Simulation summary

compound & symmetry & system & functional & calculated direct gap E$_{g}$^dir [eV] \\
\hline
alpha-Sn$_{2}$Hg$_{3}$K$_{2}$S$_{8}$ & - & geometry optimized at the r²SCAN+rVV10 level & G₀W₀@r2SCAN, plus r2SCAN's shift by spin-orbit coupling & 3.22 \\
iseite (Mo$_{3}$Mn$_{2}$O$_{8}$) & - & at the r2SCAN+U geometry & r2SCAN0 & 3.66 \\
Bi3(TeO6)(BO3) & P63 & on the r2SCAN structure & DD-RSH-CAM with spin-orbit coupling & 4.52 \\
double perovskite NbAlSr$_{2}$O$_{6}$ & - & - & HSE06+D3 & 4.66 \\